First-principles data

crystal & symmetry & system & method & remark & result \\
\hline
Si-I & - & aluminum–gold defect pair (Al_Si–Au_Si), charge 0, spin 1, about C3v symmetry, nucleus: Si with 3 Si at 2.34 to 2.36 Å and 1 Au at 2.42 Å, 2.42 Å from the atom with the most spin, mean of 3 alike & PBEsol on HSE06 geometries & the ground state is unsure & net spin on the atom (in its Voronoi cell) 0.188 electrons \\
Ge–Ge bond scission in Ge(GeH3)3-GeH3 (Ge cluster model) by aqueous OH⁻ in the presence of N(CH3)4⁺ & - & adduct-free direct pathway, 1 M etchant as a preformed complex, 3 added explicit waters & r²SCAN-D4/SMD//B3LYP-D4 & this method missed its lab check; no saddle was found, so a constrained structure stands in for it & Gibbs energy of the first transition state relative to the separated reactants (Ge-O forms and Ge-Ge breaks, 25 °C) 105.3 kJ/mol \\
hexagonal La2O3 & P-3m1, no. 164 & substitutional nitrogen impurity at the oxygen site (N_O), spin-polarized, total moment 1 μB at charge state +4 and 2 μB at charge state +3, not the lowest-energy structure but a metastable one at charge state +4 & DD-r²SCAN & may be a broken-symmetry spin state; one charge is never the lowest (negative U); such values missed their lab check & vertical emission energy if radiative (electron capture at charge +4) 4.22 eV \\
HfO2/SiO2/Si0.75Ge0.25(001) (channel strained to Si) & - & Si atom (bonded to 1 P at 2.33 Å, 2 Si at 2.37 to 2.39 Å and 1 Ge at 2.41 Å; bonded to the added P; 4.5 Å into the Si0.75Ge0.25 from the Si0.75Ge0.25/SiO2 interface at the channel's upper face) at P on Si's site with added H (charge 0; 1.9 Å into the Si0.75Ge0.25 from the Si0.75Ge0.25/SiO2 interface at the channel's upper face) in a stack & PBEsol ΔSCF on HSE06 geometries & atoms' shifts narrowly missed their lab check; one small model of the interface; the alloy is an ordered stand-in; the frozen core made Si's shifts 12% too large in test molecules & core-level Si 2p binding-energy shift (relative to the same atom without the defect) 0.48 eV; initial-state part of the Si 2p shift (relative to the same atom without the defect) 0.49 eV; final-state (screening) part of the Si 2p shift (relative to the same atom without the defect) -0.01 eV \\
the gas-phase protolysis TaBr5 + (CH3)3CNH2 → Ta((CH3)3CNH)Br4 + HBr & - & - & r²SCAN-D4//ωB97X-D3(BJ) & the same calculation in ωB97M-V missed its lab check on transition metals' reaction enthalpies & reaction enthalpy at 298 K 16.7 kJ/mol \\
Au on Si's site near the interface of pseudomorphic Si0.75Ge0.25 on Si(001) & - & 2.1 Å into the Si0.75Ge0.25 from interface 1, at a site bonded to 4 Si, Fermi level at the VBM of Si0.75Ge0.25, against fcc Au and Si & HSE06 & one site in one model; a hybrid's energy for a metal is a doubtful reference; not checked against measurements & formation energy (charge +1) 1.81 eV; formation energy (charge 0) 1.90 eV; formation energy (charge -1) 2.26 eV; formation energy (charge -2) 3.19 eV \\
a-InGaZnO (In:Ga:Zn = 5:1:3) with one O atom replaced by Cl & - & where the host O had bonds of 2.10 Å to Zn and 2.10, 2.12 and 2.33 Å to In, Fermi level at the bottom of the conduction band, with respect to 1/2 Cl2 and 1/2 O2 & HISS & a learned potential made the glass; not checked against measurements; one site in one model; includes a lasting rearrangement of the glass & formation energy (charge +1) 1.52 eV \\
gaseous RhCp(vtms) & - & name: (cyclopentadienyl)(vinyltrimethylsilane)rhodium & binary-encounter-Bethe (BEB) theory on Hartree-Fock orbitals with an ωB97M-V threshold & not checked against measurements & total electron-impact ionization cross section at 50 eV 31.5 Å²; total electron-impact ionization cross section at 70 eV 33.2 Å²; total electron-impact ionization cross section at 100 eV 32.3 Å²; total electron-impact ionization cross section at 200 eV 25.6 Å²; total electron-impact ionization cross section at 500 eV 15.0 Å²; total electron-impact ionization cross section at 1000 eV 9.12 Å² \\
clean InAs(001)-β2(2×4) & - & reaction AsH2C(CH3)3(g) → AsHC(CH3)3* + H* (dissociative adsorption; AsHC(CH3)3 goes to the In atom and H to the As atom) at a threefold atom at the trench's edge and the dimer atom that it bears (bare In and bare As), 2.96 nm² cell & r²SCAN+rVV10 & - & length of the new As-In bond in the product 2.62 Å; length of the new H-As bond in the product 1.51 Å \\
beta-Ga2O3 & - & lithium–vacancy defect pair (Li_Ga–v_O), charge +1, spin 1/2, on the Ga site with 4 O at a mean 1.84 Å and the O site with 3 Ga at a mean 1.91 Å, about C1 symmetry, nucleus: O with 3 Ga at 1.86 to 2.01 Å, 2.53 Å from the atom with the most spin & DD-PBE0 on HSE06 geometries & - & isotropic ¹⁷O hyperfine coupling a -31.4 MHz; axial ¹⁷O hyperfine coupling b (A∥ = a + 2b) -21.8 MHz; quadrupole coupling eQVzz/h of ¹⁷O 3.34 MHz; net spin on the atom (in its Voronoi cell) 0.123 electrons \\
zinc-blende BAs & - & silicon–hydrogen defect pair (Si_As–H_i), defect charge 0, Cs point symmetry & PBEsol at r²SCAN's lattice & - & bond length H-B (at the defect, 64-site cell, one k-point) 1.234 Å; bond length Si-H (at the defect, 64-site cell, one k-point) 1.609 Å \\
wurtzite CdSe (P63mc) with I on 6.25% of the Se sites (1.1×10²¹ cm⁻³) & - & periodic array of neutral dopants, at the undoped r2SCAN+rVV10 lattice, no spin-orbit coupling & HSE06 on r²SCAN geometries & not checked against measurements & Fermi level above the conduction band edge (undoped host with as many electrons in rigid bands) 1.535 eV; density of states at the Fermi level (undoped host with as many electrons in rigid bands) 2e+21 per eV per cm³ \\